Calculated properties

When CoCp2 adsorbed on bare Cu(100) (coverage 0.99 per nm², intact) is calculated with r2SCAN+rVV10, the shortest bond from adsorbate C to surface Cu is 2.51 angstrom, the largest change in cobalt-carbon bond length on adsorption is -0.067 angstrom and the maximum change in C–C bond length upon adsorption is 0.031 angstrom.